Simulation summary

Mg on Zr's site in amorphous Zr41Si11N48, mean over sites by PBEsol on r2SCAN geometries (remark: not checked against measurements; a learned potential made the glass) -> substitution energy (against bulk Mg and bulk Zr) 1.72 eV
Th on Ir sites at the Σ9 (221)[1-10] STGB in fcc Ir, uniaxial tensile strain along the GB normal at 0 K with fixed transverse dimensions, one thorium atom per 0.45 nm² of GB, bicrystal of 76 sites, 5.4 Å wide at its narrowest, 13 Å between GBs by RPBE (remark: not checked against measurements; a rearranged structure's, as it gave way in part first, so it may depend much on the loading steps; usually a few % past an instability) -> ideal tensile strength (the highest normal stress) 18.5 GPa